## Ru(0001) surface with a 1/4 ML p(2×2) oxygen adlayer in hcp hollow sites, surface Ru atom (bonded to 9 Ru, and to C of the adsorbate; 1.2 Å below the adsorbate-free surface's top heavy atom) beside intact adsorbed thiophene, adsorbate coverage of 0.99 per nm²
r²SCAN+rVV10 results
remark: partly dissociated, with a bond stretched by over 18%; a bond of the surface opens
shortest Ru–Ru bond length: 2.59 Å
length of the longest ruthenium–ruthenium bond: 2.77 Å
Ru(surface)-C(adsorbate) bond distance: 2.16 Å